Simulation summary

Rh2Bi2SeS (P21) by AM05 (remark: doubtful: it includes the strain energy of another functional's geometry) → energy of mixing from RhBiSe and RhBiS in the P213 structure 8.998 meV/atom